Simulation summary

r2SCAN+rVV10 predicts that a free-standing (-111) film of 6 cation layers cut from monoclinic (P21/c) ZrO2 (bare, doped with 1 Sn for Zr per 44 Å² cell, dopants in the middle layers) (remark: not checked against measurements) has an average effective coordination number of Sn of 6.6, an average nearest-neighbor bond length of Sn of 2.118 Å, an avg. Sn partial charge (Bader) of 2.58 e and a change in bond vectors far from the dopant atoms (mean) of 0.01 Å.